Computed values

Crystal, Theory, Result, observed
α-Mg3Bi2, HSEsol, theoretical E_gap 0.2 eV, "Mg3Bi2 (amorphous): optical gap 0.42 eV (film, annealed at 200 K, 40.4 at.% Bi, optical absorption)"
tetragonal TlInTe2, vdW-DF3-opt2, compressional wave velocity vp 2.49 km/s; shear wave velocity 1.43 km/s; Debye temperature TD 147 K, Debye temperature 148 K (TlSe type)